DFT results

When Na3LiO2 (P-1) is calculated with LAK, the ΔEf is -1.51 eV/atom.

When wolframite InNbO4 is calculated with DFT-r2SCAN, the ΔEf is -2.51 eV/atom.

When hafnium tin nitride (Hf11Sn2N10) (P-6m2) is calculated with DFT-r2SCAN, the ΔEf is -1.65 eV/atom.

We ran DFT-r2SCAN on intermetallic Re3Pt4 (P6_3/m) and found that its ΔEf is -0.12 eV/atom.

We ran r2SCAN+rVV10 on SrSeO3 (P2_1/c) and found that its ΔEf is -2.10 eV/atom. As measured, SrSeO3 (phase not stated) has a formation enthalpy of -250.4 kcal/mol (298 K).

We ran r2SCAN+rVV10 on potassium tungsten telluride (KW3Te3) (Pnma) and found that its ΔEf is -0.35 eV/atom.

We ran DFT-r2SCAN on gallium aluminum oxide (GaAl3O6) (P2_1/m) and found that its ΔEf is -2.98 eV/atom.

When scandium zirconium tantalum carbide (ScZr2Ta3C6) (C2/m) is calculated with DFT-r2SCAN, the ΔEf is -0.89 eV/atom.

When MnPdTeO6 (P312) is calculated with r2SCAN+U, the ΔEf is -1.22 eV/atom.

When Y5Zr2N6F2 (R-3m) is calculated with DFT-r2SCAN, the ΔEf is -2.35 eV/atom.

We ran DFT-r2SCAN on CmZnPO (R-3m) and found that its ΔEf is -1.96 eV/atom.

We ran DFT-r2SCAN on phi-AgIn2 (I4/mcm) and found that its ΔEf is -0.05 eV/atom.

We ran r2SCAN+rVV10 on BaMo2O5F4 (P2_1) and found that its ΔEf is -2.75 eV/atom.

We ran DFT-r2SCAN on barium gold tantalum oxide (Ba5AuTa24O66) (C2) and found that its ΔEf is -3.10 eV/atom.

When Y2Pd6B (R-3m) is calculated with DFT-PBEsol, the ΔEf is -0.85 eV/atom.

We ran r2SCANh on orthorhombic ZnTa2O6 and found that its ΔEf is -2.81 eV/atom.

When Sn2TeI2 (Pnma) is calculated with r2SCAN+rVV10, the ΔEf is -0.41 eV/atom.

We ran r2SCAN+rVV10 on In2As3P3 (R3m) and found that its ΔEf is -0.11 eV/atom.

We ran DFT-r2SCAN on M-DyTaO4 and found that its ΔEf is -3.58 eV/atom.

When magnesium zinc vanadium sulfide (Mg11Zn4VS16) (I4/mmm) is calculated with DFT-r2SCAN, the ΔEf is -1.39 eV/atom.

When SnICl (Pnma) is calculated with HSE06+D3, the ΔEf is -0.86 eV/atom.

We ran r2SCAN+rVV10 on cesium thorium antimonide (CsTh2Sb3) (P2_1/m) and found that its ΔEf is -0.88 eV/atom.

When NbSi2 (Cmcm) is calculated with DFT-r2SCAN, the ΔEf is -0.40 eV/atom. Measurements on NbSi2 (P6222) find a formation enthalpy of -32.1 kcal/mol (298 K).

When Sr3Cr2Ge3O12 (Ia-3d) is calculated with r2SCAN+rVV10, the ΔEf is -2.56 eV/atom.